First-principles data

Within rev-vdW-DF2//r2SCAN+rVV10, the reaction [C3H4F3S]* + Ru(tmm)(CO)3 → [C3H4F3S]Ru(tmm)(CO)2* + CO (Ru(tmm)(CO)3 = tricarbonyl(trimethylenemethane)ruthenium) at a full inhibitor layer of CF3C2H4SH (bound by CF3C2H4SH → C3H4SF3* + ½ H2; 5.6 per nm²), less one molecule per cell, on clean (100)-oriented TiN surface (A = 1.78 nm² per cell) (remark: not checked against measurements; from a constrained structure, not a true saddle; its electronic state is in doubt) is found to have a ΔE‡ (from the adsorbed state) of 4.80 eV. The reaction Mo(MeCp)(CO)2(NO) → Mo(MeCp)(CO)(NO)* + CO (Mo(MeCp)(CO)2(NO) = dicarbonyl(methylcyclopentadienyl)(nitrosyl)molybdenum) on amorphous Ta2O5 with 4.7 OH per nm² (1.27 nm² cell) was studied in ωB97M-V//r2SCAN+rVV10 (remark: r2SCAN+rVV10 missed its lab check on barriers; one patch of a glass that a learned potential made; other bonds change too; the slab has a lower form), where its ΔE‡ (from the adsorbed state) equals 1.25 eV and its apparent activation energy relative to the separated reactants equals -0.23 eV. Within r2SCAN+rVV10, the reaction Ru(C6H6)(chd·H)* + H2 → Ru(chd·H)(H2)* + C6H6 on amorphous MoO3 with 4.1 OH per nm² (a model of molybdenum's native oxide), carrying the product of O-H* + Ru(C6H6)(chd) → O-Ru(C6H6)(chd·H)* (A = 1.46 nm² per cell) (remark: not checked against measurements; a lower path may exist; from a constrained structure, not a true saddle; its electronic state is in doubt; one patch of a glass that a learned potential made; the precursor's own reaction is doubtful) is found to have a ΔE‡ (from the adsorbed state) of 1.43 eV and an apparent activation energy relative to the separated reactants of 1.29 eV. Within HSE06-D3(BJ)//r2SCAN+rVV10, the reaction C10H23Si* + H2O → C10H24OSi + H* at a full inhibitor layer of (dimethylamino)dimethyl(octyl)silane (bound by SiMe2(nOct)(NMe2) + H* → SiC10H23* + C2H7N; 2.8 per nm²) on amorphous SiO2 with 4.1 OH per nm² (1.45 nm² cell) (remark: r2SCAN+rVV10 missed its lab check on layers' densities and losses; one patch of a glass that a learned potential made; the reference surface relaxed to a lower form; the slab has a lower form) is found to have a ΔE‡ (from the adsorbed state) of 1.15 eV, an apparent activation energy relative to the separated reactants of 0.84 eV, a reaction energy before product desorption, relative to the separated reactants of -0.17 eV, an energy of the separated products relative to the separated reactants of 1.19 eV and a by-product desorption energy of 1.35 eV. Within r2SCAN+rVV10, the reaction MoO2(acac)2 → MoO2(acac)* + acac* (opening one of the surface's Si-Si bonds; MoO2(acac)2 = bis(acetylacetonato)dioxomolybdenum) on Si(100)-(2×1):H with one H per dimer atom (A = 2.36 nm² per cell) (remark: this method missed its lab check on barriers; a higher saddle may lie on the way; an unconfirmed saddle) is found to have a ΔE‡ (from the adsorbed state) of 1.74 eV and an apparent activation energy relative to the separated reactants of 0.96 eV. Within rev-vdW-DF2//r2SCAN+rVV10, the reaction Hf(OiPr)4 → C12H27HfO4* + H* (by C-H scission; Hf(OiPr)4 = tetraisopropoxohafnium) at a full inhibitor layer of (dimethylamino)trimethylsilane (bound by SiMe3(NMe2) → SiC5H14N* + ½ H2; 1.9 per nm²) on clean (0001) surface of ruthenium (A = 1.57 nm² per cell) (remark: not checked against measurements; an unconfirmed saddle; the inhibitors move aside, over an unknown barrier) is found to have a ΔE‡ (from the adsorbed state) of 0.96 eV. The reaction SiMe2(nOct)(NMe2) → SiMe2(nOct)* + NMe2* (SiMe2(nOct)(NMe2) = (dimethylamino)dimethyl(octyl)silane) on amorphous HfO$_2$ with 6.7 OH/nm² (A = 2.39 nm² per cell) was studied in optB88-vdW//r2SCAN+rVV10 (remark: r2SCAN+rVV10 missed its lab check on barriers; includes a rearrangement of the surface; one patch of a glass that a learned potential made), where its ΔE‡ (from the adsorbed state) equals 1.53 eV. The reaction C4H12NSi* → CH3* + C3H9NSi* at a full inhibitor layer of bis(dimethylamino)dimethylsilane (bound by SiMe2(NMe2)2 → SiC4H12N* + C2H6N*; 1.3 per nm²) on clean (110) surface of tungsten (A = 1.48 nm² per cell) was studied in rev-vdW-DF2//r2SCAN+rVV10 (remark: r2SCAN+rVV10 missed its lab check on layers' densities and losses), where its activation barrier equals 0.73 eV. The reaction Mo(PhEt)(PhEt·H)* + H2 → MoH(PhEt)(PhEt·H)* + H* (with that H on an atom that held the fragment) on β-Si3N4(0001) with 6.0 OH and 6.0 NH per nm², carrying the product of O-H* + Mo(PhEt)2 → O-Mo(PhEt)(PhEt·H)* (A = 1.50 nm² per cell) was studied in rev-vdW-DF2//r2SCAN+rVV10 (remark: not checked against measurements; a lower path may exist; the reference surface relaxed to a lower form; the slab has a lower form; the surface rearranged as it relaxed), where its ΔE‡ (from the adsorbed state) equals 0.88 eV and its apparent activation energy relative to the separated reactants equals 0.80 eV. Within rev-vdW-DF2//r2SCAN+rVV10, the reaction [C4H9S]* + Ru(EtCp)2 → EtCp* + [C4H9S]Ru(EtCp) (Ru(EtCp)2 = bis(ethylcyclopentadienyl)ruthenium) at a full inhibitor layer of butanethiol (bound by BuSH → C4H9S* + ½ H2; 5.9 per nm²), less one molecule per cell, on clean (100) surface of copper (A = 1.01 nm² per cell) (remark: not checked against measurements; a higher saddle may lie on the way; an inhibitor lifts off the surface, over an unknown barrier; crowded by its periodic images; from a constrained structure, not a true saddle; includes a rearrangement of the surface; the reference layer relaxed to a lower form; the top may be a constrained point on the way into the layer) is found to have a ΔE‡ (from the adsorbed state) of 3.48 eV. Within RPBE//r2SCAN+rVV10, the reaction Hf(NMe2)4 → Hf(NMe2)3* + NMe2* (with further changes of bonds; Hf(NMe2)4 = tetrakis(dimethylamido)hafnium) on bare NiSi(010), in the setting Pnma, whose b is the shortest axis (1.13 nm² cell) (remark: r2SCAN+rVV10 missed its lab check on barriers; a lower path may exist; crowded by its periodic images; other bonds change too; the slab has a lower form) is found to have a ΔE‡ (from the adsorbed state) of 1.18 eV and an apparent activation energy relative to the separated reactants of 1.07 eV. The reaction Ru(dmbd)(CO)3 → C9H9O3Ru* + H* (by C-H scission, on the surface's metal atoms; Ru(dmbd)(CO)3 = tricarbonyl(2,3-dimethylbutadiene)ruthenium) on bare c-TaN(100) (distorted) (A = 1.54 nm² per cell) was studied in optB88-vdW//r2SCAN+rVV10 (remark: r2SCAN+rVV10 missed its lab check on barriers; a structure isn't fully relaxed; includes a rearrangement of the surface; its electronic state is in doubt; other bonds change too; the adsorbed molecule has a nearly broken bond; the ideal slab's distortion is peculiar to this cell), where its ΔE‡ (from the adsorbed state) equals 1.12 eV. Within ωB97M-V//r2SCAN+rVV10, the reaction Ru(EtCp)* + H2 → RuH(EtCp)* + H* (with that H on an atom that held the fragment) on amorphous Al$_2$O$_3$ at 7.2 OH·nm⁻² bearing the O-Ru(EtCp)* species left when Ru(EtCp)(NC4H4) reacts with O-H* and loses its pyrrolyl ligand as pyrrole (A = 1.11 nm² per cell) (remark: not checked against measurements; one patch of a glass that a learned potential made; the precursor's own reaction is doubtful; the reference surface relaxed to a lower form; the slab has a lower form) is found to have a ΔE‡ (from the adsorbed state) of 1.22 eV, an apparent activation energy relative to the separated reactants of 0.92 eV and a reaction energy before product desorption, relative to the separated reactants of 0.75 eV.